First-principles data

| compound | symmetry | method | remark | result |
|---|---|---|---|---|
| AlZn | Pmma | BLYP | doubtful: it relaxed to a cell whose proportions differ from the given one's by over 8% | lowest zone-center optical phonon frequency (negative if imaginary) -33.35 cm^-1 |
| VNbS4 | P2/m | DFT (PBEsol) | - | mean density of states in a window of roughly ±0.2 eV centred on E_F 0.663 states/eV per atom; near-E_F spin polarization 13.24 %; maximum spin magnetic moment on a single atom 0.713 μB; total-energy difference E − E_Cmmm -17.08 meV per atom |